Relaxed structures from a DFT study of the reaction ZnEt2 → ZnEt* + Et* (dissociative adsorption) on bare InP(110)

They can include metastable forms and reference structures, such as a clean host or a free molecule. Learned potentials proposed many of the starting structures, and made any amorphous part.

A slab (C4H10In30P30Zn), relaxed in r2SCAN+rVV10 with the first 24 atoms held:
75
Lattice="12.4857 0 0 0 11.7716 0 0 0 27.5" pbc="T T F"
P 2.082 1.655 6
P 6.243 1.657 6.001
P 10.404 1.655 6
P 2.081 7.543 6.002
P 6.243 7.545 6.001
P 10.405 7.543 6.002
In 0 0.414 6.651
In 4.163 0.413 6.651
In 8.323 0.413 6.651
In 0 6.3 6.651
In 4.162 6.301 6.651
In 8.323 6.301 6.651
In 2.083 2.927 8.23
In 6.243 2.928 8.231
In 10.403 2.927 8.23
In 2.08 8.813 8.234
In 6.243 8.815 8.232
In 10.406 8.813 8.234
P 0 4.403 8.308
P 4.162 4.407 8.311
P 8.323 4.407 8.311
P 0 10.293 8.313
P 4.161 10.292 8.313
P 8.325 10.292 8.313
P 2.087 1.503 10.39
P 6.237 1.503 10.39
P 10.404 1.476 10.365
In 0.002 5.907 10.382
In 4.162 5.903 10.393
In 8.321 5.911 10.385
P 2.08 7.403 10.396
P 6.243 7.405 10.395
P 10.406 7.404 10.395
In 0.014 11.769 10.396
In 4.162 11.766 10.399
In 8.309 11.768 10.396
In 10.405 2.953 12.449
P 0.001 4.415 12.442
P 8.322 4.416 12.443
In 2.082 2.94 12.532
In 6.243 2.94 12.533
P 4.162 4.415 12.474
P 4.161 10.256 12.468
P 8.33 10.296 12.488
P 12.48 10.296 12.488
In 2.064 8.785 12.583
In 6.258 8.787 12.583
In 10.405 8.792 12.577
In 0.045 0.434 14.123
In 4.163 0.388 14.099
In 8.281 0.434 14.123
In 8.352 6.194 14.249
In 12.454 6.19 14.25
In 4.161 6.296 14.16
P 10.406 1.675 14.703
P 2.114 1.668 14.776
P 6.212 1.669 14.776
P 2.059 7.502 14.797
P 6.261 7.504 14.797
P 10.404 7.542 14.79
H 0.574 4.026 15.607
H 7.766 4.035 15.605
Zn 10.411 4.015 15.861
C 8.512 4.306 16.364
C 12.312 4.3 16.364
H 0.049 5.322 16.707
H 8.296 5.33 16.704
H 8.481 2.329 17.306
H 12.32 2.321 17.302
C 0.047 3.359 17.568
C 8.277 3.37 17.57
H 1.08 3.397 17.924
H 7.243 3.418 17.922
H 8.926 3.631 18.41
H 11.884 3.624 18.406

A slab (C4H10In30P30Zn), relaxed in r2SCAN+rVV10 with the first 24 atoms held:
75
Lattice="12.4857 0 0 0 11.7716 0 0 0 27.5" pbc="T T F"
P 2.082 1.655 6
P 6.243 1.657 6.001
P 10.404 1.655 6
P 2.081 7.543 6.002
P 6.243 7.545 6.001
P 10.405 7.543 6.002
In 0 0.414 6.651
In 4.163 0.413 6.651
In 8.323 0.413 6.651
In 0 6.3 6.651
In 4.162 6.301 6.651
In 8.323 6.301 6.651
In 2.083 2.927 8.23
In 6.243 2.928 8.231
In 10.403 2.927 8.23
In 2.08 8.813 8.234
In 6.243 8.815 8.232
In 10.406 8.813 8.234
P 0 4.403 8.308
P 4.162 4.407 8.311
P 8.323 4.407 8.311
P 0 10.293 8.313
P 4.161 10.292 8.313
P 8.325 10.292 8.313
P 10.405 1.449 10.342
P 2.092 1.494 10.389
P 6.233 1.494 10.388
In 0.008 5.921 10.375
In 4.161 5.913 10.391
In 8.315 5.925 10.379
P 2.082 7.418 10.405
P 6.24 7.419 10.404
P 10.406 7.412 10.396
In 4.163 11.748 10.412
In 0.024 11.756 10.402
In 8.301 11.755 10.401
In 10.403 2.958 12.381
P 0 4.411 12.415
P 8.322 4.411 12.415
In 2.083 2.946 12.517
In 6.24 2.945 12.517
P 4.162 4.418 12.465
P 4.163 10.248 12.498
P 8.333 10.303 12.509
P 12.477 10.306 12.513
In 2.056 8.776 12.617
In 6.269 8.772 12.617
In 10.405 8.788 12.585
In 4.159 0.402 14.108
In 0.044 0.476 14.117
In 8.272 0.469 14.115
In 4.167 6.283 14.174
In 8.392 6.107 14.298
In 12.426 6.124 14.283
P 10.398 1.732 14.665
P 2.112 1.7 14.778
P 6.207 1.698 14.777
P 2.044 7.454 14.808
P 6.289 7.452 14.809
P 10.407 7.537 14.789
Zn 10.394 4.082 15.732
H 0.681 4.406 15.786
H 7.6 4.408 15.803
C 8.517 4.408 16.414
C 12.264 4.396 16.419
H 8.458 3.382 16.809
H 12.347 3.373 16.819
H 12.267 6.445 17.218
H 8.49 6.454 17.221
C 8.41 5.418 17.561
C 12.384 5.413 17.558
H 0.867 5.345 18.061
H 7.459 5.324 18.094
H 11.613 5.248 18.313
H 9.209 5.271 18.29

A slab (C4H10In30P30Zn), relaxed in r2SCAN+rVV10 with the first 24 atoms held:
75
Lattice="12.4857 0 0 0 11.7716 0 0 0 27.5" pbc="T T F"
P 2.082 1.655 6
P 6.243 1.657 6.001
P 10.404 1.655 6
P 2.081 7.543 6.002
P 6.243 7.545 6.001
P 10.405 7.543 6.002
In 0 0.414 6.651
In 4.163 0.413 6.651
In 8.323 0.413 6.651
In 0 6.3 6.651
In 4.162 6.301 6.651
In 8.323 6.301 6.651
In 2.083 2.927 8.23
In 6.243 2.928 8.231
In 10.403 2.927 8.23
In 2.08 8.813 8.234
In 6.243 8.815 8.232
In 10.406 8.813 8.234
P 0 4.403 8.308
P 4.162 4.407 8.311
P 8.323 4.407 8.311
P 0 10.293 8.313
P 4.161 10.292 8.313
P 8.325 10.292 8.313
P 10.394 1.447 10.337
P 2.086 1.497 10.386
P 6.228 1.497 10.395
In 0.012 5.923 10.381
In 4.17 5.908 10.394
In 8.323 5.916 10.387
P 2.092 7.409 10.398
P 6.248 7.418 10.405
P 10.407 7.409 10.395
In 0.019 11.76 10.395
In 4.152 11.752 10.41
In 8.293 11.754 10.403
In 10.424 2.968 12.363
P 0.005 4.421 12.416
In 2.08 2.952 12.511
In 6.249 2.956 12.521
P 4.164 4.42 12.473
P 8.33 4.425 12.455
P 0.001 10.275 12.481
P 4.132 10.257 12.496
P 8.347 10.306 12.513
In 2.042 8.73 12.626
In 6.246 8.815 12.592
In 10.416 8.765 12.597
In 0.133 0.411 14.091
In 4.2 0.407 14.109
In 8.295 0.467 14.124
In 4.109 6.294 14.177
In 8.311 6.259 14.22
In 12.367 5.961 14.447
P 10.487 1.669 14.617
P 2.146 1.697 14.774
P 6.242 1.711 14.789
P 1.973 7.422 14.814
P 6.21 7.517 14.798
P 10.388 7.524 14.795
Zn 10.565 3.861 15.674
H 8.01 4.325 15.788
H 1.028 4.388 16.048
C 12.477 4.483 16.394
C 8.85 4.418 16.499
H 12.312 3.438 16.724
H 8.885 5.455 16.852
H 0.224 6.439 17.336
H 8.473 2.443 17.353
C 12.357 5.436 17.585
C 8.534 3.484 17.677
H 11.32 5.54 17.914
H 7.579 3.731 18.151
H 9.306 3.544 18.448
H 0.459 5.087 18.439

A slab (C4H10In30P30Zn), relaxed in r2SCAN+rVV10 with the first 24 atoms held:
75
Lattice="12.4857 0 0 0 11.7716 0 0 0 27.5" pbc="T T F"
P 2.082 1.655 6
P 6.243 1.657 6.001
P 10.404 1.655 6
P 2.081 7.544 6.002
P 6.243 7.545 6.001
P 10.405 7.544 6.002
In 0 0.414 6.65
In 4.163 0.413 6.651
In 8.323 0.413 6.651
In 0 6.3 6.651
In 4.162 6.301 6.651
In 8.323 6.301 6.651
In 2.083 2.927 8.23
In 6.243 2.928 8.231
In 10.403 2.927 8.23
In 2.08 8.813 8.234
In 6.243 8.815 8.232
In 10.406 8.813 8.234
P 0 4.403 8.308
P 4.162 4.407 8.311
P 8.323 4.407 8.311
P 0 10.294 8.313
P 4.161 10.292 8.313
P 8.325 10.292 8.313
P 10.414 1.448 10.337
P 2.097 1.498 10.394
P 6.238 1.496 10.386
In 0.001 5.913 10.384
In 4.154 5.908 10.394
In 8.312 5.926 10.384
P 2.075 7.416 10.406
P 6.231 7.411 10.397
P 10.404 7.409 10.395
In 0.031 11.756 10.402
In 4.171 11.752 10.41
In 8.305 11.759 10.395
In 10.384 2.968 12.364
P 8.318 4.422 12.417
In 2.075 2.956 12.521
In 6.244 2.951 12.511
P 4.16 4.42 12.474
P 12.479 4.424 12.455
P 4.191 10.257 12.496
P 8.324 10.274 12.481
P 12.463 10.306 12.512
In 6.281 8.73 12.625
In 2.078 8.815 12.592
In 10.394 8.764 12.598
In 4.122 0.408 14.11
In 8.19 0.41 14.092
In 0.028 0.467 14.124
In 0.015 6.258 14.22
In 4.216 6.294 14.177
In 8.442 5.961 14.449
P 10.322 1.668 14.619
P 2.08 1.712 14.789
P 6.178 1.697 14.775
P 6.351 7.423 14.814
P 2.115 7.518 14.798
P 10.424 7.523 14.795
Zn 10.246 3.863 15.677
H 0.313 4.33 15.783
H 7.298 4.385 16.055
C 8.335 4.487 16.397
C 11.963 4.421 16.498
H 8.506 3.442 16.728
H 11.927 5.458 16.852
H 12.351 2.446 17.348
H 8.082 6.44 17.339
C 8.454 5.442 17.586
C 12.288 3.487 17.674
H 9.491 5.564 17.904
H 0.758 3.737 18.145
H 11.518 3.544 18.448
H 7.88 5.086 18.447

A slab (C4H10In30P30Zn), relaxed in r2SCAN+rVV10 with the first 24 atoms held:
75
Lattice="12.4857 0 0 0 11.7716 0 0 0 27.5" pbc="T T F"
P 2.082 1.655 6
P 6.243 1.657 6.001
P 10.404 1.655 6
P 2.081 7.543 6.002
P 6.243 7.545 6.001
P 10.405 7.543 6.002
In 0 0.414 6.651
In 4.163 0.413 6.651
In 8.323 0.413 6.651
In 0 6.3 6.651
In 4.162 6.301 6.651
In 8.323 6.301 6.651
In 2.083 2.927 8.23
In 6.243 2.928 8.231
In 10.403 2.927 8.23
In 2.08 8.813 8.234
In 6.243 8.815 8.232
In 10.406 8.813 8.234
P 0 4.403 8.308
P 4.162 4.407 8.311
P 8.323 4.407 8.311
P 0 10.293 8.313
P 4.161 10.292 8.313
P 8.325 10.292 8.313
In 4.174 0.016 10.388
In 12.483 0.021 10.392
P 2.088 1.508 10.393
P 6.251 1.515 10.393
P 10.388 1.498 10.38
In 4.18 5.879 10.424
In 8.316 5.893 10.397
In 12.479 5.893 10.376
P 2.085 7.369 10.361
P 6.242 7.392 10.382
P 10.402 7.391 10.395
In 8.314 11.764 10.399
P 0.005 4.337 12.41
In 2.09 8.856 12.434
In 2.156 2.936 12.547
In 10.365 2.923 12.522
In 6.213 2.956 12.538
P 8.312 4.436 12.496
P 4.175 4.476 12.527
In 10.395 8.826 12.538
P 4.181 10.289 12.469
P 8.291 10.265 12.474
P 12.477 10.302 12.478
In 6.213 8.734 12.579
In 12.373 6.199 14.048
In 4.175 0.42 14.12
In 8.318 0.404 14.111
In 12.47 0.439 14.131
In 8.297 6.329 14.182
P 2.118 7.311 14.473
In 4.337 5.842 14.723
P 2.088 1.646 14.772
P 6.251 1.661 14.767
P 10.383 1.677 14.755
P 10.425 7.546 14.788
P 6.233 7.554 14.821
Zn 1.287 8.577 16.109
H 4.182 3.606 16.241
H 11.389 10.479 16.288
H 1.81 4.45 16.373
C 3.972 4.641 16.518
H 0.268 11.558 16.685
C 2.569 4.781 17.089
C 12.106 10.76 17.067
H 4.729 4.945 17.246
H 2.338 5.815 17.363
C 0.445 9.563 17.538
H 11.522 11.213 17.875
H 2.438 4.17 17.989
H 12.285 8.838 18.043
H 1.197 9.875 18.267

A slab (C4H10In30P30Zn), relaxed in r2SCAN+rVV10 with the first 24 atoms held:
75
Lattice="12.4857 0 0 0 11.7716 0 0 0 27.5" pbc="T T F"
P 2.082 1.655 6
P 6.243 1.657 6.001
P 10.404 1.655 6
P 2.081 7.543 6.002
P 6.243 7.545 6.001
P 10.405 7.543 6.002
In 0 0.414 6.651
In 4.163 0.413 6.651
In 8.323 0.413 6.651
In 0 6.3 6.651
In 4.162 6.301 6.651
In 8.323 6.301 6.651
In 2.083 2.927 8.23
In 6.243 2.928 8.231
In 10.403 2.927 8.23
In 2.08 8.813 8.234
In 6.243 8.815 8.232
In 10.406 8.813 8.234
P 0 4.403 8.308
P 4.162 4.407 8.311
P 8.323 4.407 8.311
P 0 10.293 8.313
P 4.161 10.292 8.313
P 8.325 10.292 8.313
In 0.001 0.017 10.396
In 4.171 0.014 10.391
P 2.087 1.51 10.394
P 6.252 1.51 10.39
P 10.394 1.5 10.382
In 4.183 5.878 10.422
In 8.317 5.893 10.399
In 12.473 5.892 10.377
P 2.085 7.361 10.352
P 6.243 7.395 10.383
P 10.401 7.394 10.397
In 8.319 11.768 10.396
P 0.001 4.349 12.419
In 2.1 8.826 12.433
In 2.147 2.942 12.546
In 10.368 2.924 12.525
In 6.216 2.951 12.532
P 8.313 4.436 12.499
P 4.178 4.469 12.519
In 10.398 8.832 12.541
P 0.006 10.293 12.484
P 4.174 10.292 12.477
P 8.295 10.272 12.47
In 6.215 8.748 12.574
In 4.166 0.427 14.129
In 8.31 0.409 14.109
In 12.473 0.437 14.131
In 12.36 6.211 14.062
In 8.296 6.337 14.177
P 2.123 7.277 14.482
In 4.369 5.836 14.702
P 2.077 1.659 14.776
P 6.244 1.667 14.769
P 10.383 1.67 14.759
P 6.238 7.573 14.815
P 10.415 7.557 14.791
Zn 1.481 8.831 15.945
H 11.455 10.634 16.198
H 3.476 3.842 16.329
C 4.096 4.712 16.555
H 5.086 4.344 16.833
H 1.436 11.144 16.879
C 0.911 10.223 17.156
C 11.882 10.449 17.191
H 2.488 5.922 17.387
H 11.352 9.575 17.574
C 3.487 5.567 17.659
H 11.616 11.306 17.817
H 4.096 6.448 17.877
H 1.277 9.962 18.154
H 3.382 5.005 18.593

A slab (C4H10In30P30Zn), relaxed in r2SCAN+rVV10 with the first 24 atoms held:
75
Lattice="12.4857 0 0 0 11.7716 0 0 0 27.5" pbc="T T F"
P 2.082 1.655 6
P 6.243 1.657 6.001
P 10.404 1.655 6
P 2.081 7.543 6.002
P 6.243 7.545 6.001
P 10.405 7.543 6.002
In 0 0.414 6.651
In 4.163 0.413 6.651
In 8.323 0.413 6.651
In 0 6.3 6.651
In 4.162 6.301 6.651
In 8.323 6.301 6.651
In 2.083 2.927 8.23
In 6.243 2.928 8.231
In 10.403 2.927 8.23
In 2.08 8.813 8.234
In 6.243 8.815 8.232
In 10.406 8.813 8.234
P 0 4.403 8.308
P 4.162 4.407 8.311
P 8.323 4.407 8.311
P 0 10.293 8.313
P 4.161 10.292 8.313
P 8.325 10.292 8.313
P 2.087 7.35 10.343
In 4.175 0.022 10.385
In 8.311 0.001 10.398
In 12.481 0.03 10.386
P 2.088 1.514 10.395
P 6.249 1.526 10.4
P 10.387 1.506 10.386
In 4.186 5.87 10.427
In 8.321 5.885 10.404
In 12.474 5.883 10.381
P 6.247 7.386 10.382
P 10.403 7.387 10.394
P 0.008 4.342 12.429
In 2.096 8.836 12.402
In 10.376 2.913 12.545
P 8.319 4.431 12.51
P 4.165 4.495 12.549
In 10.395 8.83 12.532
P 0 10.294 12.455
P 4.18 10.285 12.455
P 8.292 10.267 12.466
In 2.157 2.935 12.554
In 6.206 2.968 12.552
In 6.214 8.738 12.57
In 0.009 0.4 14.14
In 4.183 0.404 14.117
In 8.321 0.398 14.112
In 12.369 6.218 14.055
In 8.289 6.335 14.183
P 2.079 7.378 14.504
In 4.316 5.892 14.739
P 2.098 1.631 14.772
P 10.403 1.64 14.771
P 6.252 1.653 14.771
P 6.232 7.575 14.823
P 10.414 7.56 14.786
Zn 1.1 8.94 15.775
H 4.16 3.647 16.236
H 1.757 4.425 16.243
H 12.067 10.899 16.376
C 3.902 4.673 16.51
C 0.252 10.234 16.941
C 2.466 4.763 17.005
H 1.87 11.673 17.241
H 4.609 4.995 17.278
H 2.192 5.785 17.284
H 12.047 9.635 17.547
C 1.197 11.045 17.828
H 2.304 4.129 17.883
H 1.816 10.396 18.451
H 0.643 11.707 18.498

A slab (C4H10In30P30Zn), relaxed in r2SCAN+rVV10 with the first 24 atoms held:
75
Lattice="12.4857 0 0 0 11.7716 0 0 0 27.5" pbc="T T F"
P 2.082 1.655 6
P 6.243 1.657 6.001
P 10.404 1.655 6
P 2.081 7.544 6.002
P 6.243 7.545 6.001
P 10.405 7.544 6.002
In 0 0.414 6.65
In 4.163 0.413 6.651
In 8.323 0.413 6.651
In 0 6.3 6.651
In 4.162 6.301 6.651
In 8.323 6.301 6.651
In 2.083 2.927 8.23
In 6.243 2.928 8.231
In 10.403 2.927 8.23
In 2.08 8.813 8.234
In 6.243 8.815 8.232
In 10.406 8.813 8.234
P 0 4.403 8.308
P 4.162 4.407 8.311
P 8.323 4.407 8.311
P 0 10.294 8.313
P 4.161 10.292 8.313
P 8.325 10.292 8.313
P 2.086 7.357 10.348
In 4.173 0.018 10.387
In 12.481 0.024 10.392
P 2.087 1.511 10.394
P 6.248 1.52 10.397
P 10.388 1.502 10.383
In 4.185 5.875 10.425
In 8.32 5.889 10.401
In 12.475 5.89 10.378
P 6.246 7.39 10.382
P 10.402 7.391 10.396
In 8.312 11.769 10.399
P 0.008 4.34 12.418
In 2.095 8.835 12.418
In 2.16 2.942 12.546
In 10.374 2.919 12.534
In 6.207 2.963 12.544
P 8.315 4.429 12.5
P 4.171 4.493 12.542
In 10.394 8.827 12.541
P 4.178 10.286 12.463
P 8.292 10.267 12.471
P 12.484 10.295 12.474
In 6.213 8.739 12.574
In 0.004 0.431 14.128
In 4.179 0.414 14.118
In 8.32 0.403 14.112
In 12.365 6.205 14.054
In 8.284 6.326 14.18
P 2.082 7.348 14.5
In 4.319 5.878 14.738
P 2.097 1.649 14.768
P 6.252 1.659 14.768
P 10.397 1.658 14.767
P 10.411 7.542 14.785
P 6.23 7.569 14.823
Zn 1.207 8.9 15.855
H 4.178 3.637 16.248
H 1.779 4.431 16.294
H 10.982 10.489 16.251
C 3.93 4.666 16.52
H 0.937 11.236 16.732
C 2.505 4.768 17.041
C 0.529 10.267 17.048
C 11.494 10.334 17.205
H 4.653 4.989 17.272
H 2.243 5.793 17.318
H 11.091 9.407 17.616
H 2.355 4.141 17.926
H 11.2 11.153 17.868
H 1.001 10.069 18.017
